Computed values

Crystal, Symmetry, System, Functional, Remark, Energy of formation [eV per atom]
Rh3CoRu3Ti, Pmm2, -, PET-OMat-S (machine-learned potential), -, -0.11
Fe4PdPt4, I4/mmm, -, MACE-MPA-0 (machine-learned potential), -, -0.15
IrCo, R-3m, -, PET-OMat-S (machine-learned potential), -, 0.07
Zn2Hg3Se2Te3, Cm, -, optB88-vdW, doubtful: it includes the strain energy of another functional's geometry, -0.30
NpSeO5, P21/m, "sheet, 1 layer", rVV10, -, -1.96
V2MoGe6, C222, -, MACE-MPA-0 (machine-learned potential), -, -0.15
Ge2Te3, P-31m, -, r2SCAN+rVV10, -, -0.03
Ti2W5, R-3m, -, DFT (PBEsol), -, -0.09
MgHg4STe4, I-4m2, -, PET-OMAD-S (machine-learned potential), -, -0.26
YSc2In2N5, C2/m, -, DFT (PBEsol), -, -1.13
Ba2Au3Ge, Pmm2, -, PET-OMAD-S (machine-learned potential), -, -0.64
Mo4Ni3, P6/mmm, -, SevenNet-0 (machine-learned potential), -, -0.15